First-principles data

Crystal, Space group, System, Functional, Result
CaUSn6, Fm-3m, -, DFT (PBE), volume 25.8 Å³ per atom
CsKFe2O4, No. 20, -, DFT (r2SCAN), net magnetic moment 0.00 μB per atom
RbKPbBr4, No. 74, -, DFT (r2SCAN), volume 43.5 Å³ per atom
CuMnF4, No. 2, -, r²SCAN+U, formation energy -2.38 eV per atom
Fe2WO6, P42/mmc, -, DFT (PBE), largest atomic moment 3.18 μB; magnetisation 0.00 T; lead of parallel spins over the best other order -329 meV per magnetic atom
YZnSn2, No. 129, -, DFT (r2SCAN), formation energy -0.48 eV per atom
KCoO2, No. 92, -, r²SCANh, band gap by r2SCANh 2.21 eV
KCuNiF6, No. 166, -, r²SCAN+U, formation energy -2.22 eV per atom
Sr2CoN2, No. 139, "double counting: following, kelvin: 600", PBEsol+DMFT at 600 K, "magnetic ions' share of the states at the poorer edge of the gap by DMFT, taken as 0 if there is no gap or a wide band sets it 61 %"
CuMgI3, No. 166, -, r²SCAN+rVV10, density 5.01 g/cm³; energy above competing phases 7 meV/atom; cohesive energy 2.87 eV/atom
RhIrTe4, No. 31, -, DFT (r2SCAN), density 9.13 g/cm³; energy above competing phases 22 meV/atom; cohesive energy 3.99 eV/atom; states at Fermi level 0.30 per eV per atom
Na2WO4, Fd-3m, -, r²SCANh, calculated least direct gap 6.67 eV; calculated band gap with spin-orbit coupling 6.65 eV; density 5.23 g/cm³; energy above competing phases -78 meV/atom